Computed values

compound	symmetry	functional	result
Ba3YInSb4 (barium yttrium indium antimonide)	Pnma	r²SCAN	density 5.40 g/cm³; energy above competing phases 81 meV/atom; cohesive energy 3.64 eV/atom
ThTcCo	#74	r²SCAN	density 11.90 g/cm³; energy above competing phases 15 meV/atom; cohesive energy 5.75 eV/atom; states at Fermi level 0.75 per eV per atom